Calculated properties

## PH$_4$I (P4/nmm, no. 129)
SCAN+rVV10 results
calculated widest gap in the density of states around E$_F$: 4.215 eV
calculated gap between the highest occupied and lowest unoccupied levels: 4.215 eV

## UAsS (P4/nmm, no. 129), (100) slab, thickness t = 9.5 Å
PBEsol+SOC results
remark: doubtful: the cells may be in different spin or electronic states, so their differences needn't come from the stated change
γ$_{surf}$: 1.30 J/m2